Formula & Case & Functional & Mean distance from platinum to the coordinated chlorine atoms [Å] & Average Pt–O(hydroxide) bond length [Å] & Average Pt–O$_w$ bond distance [Å] & Count of donated hydrogen bonds to outer-sphere water & Number of HOH···solute hydrogen bonds from the outer waters \\
\hline
[PtCl₂(OH)(H₂O)]- (solvent: water) & square-planar geometry, singlet state & B3LYP-D4/C-PCM with 12 explicit outer waters & 2.352 & 2.001 & 2.089 & 3 & 6 \\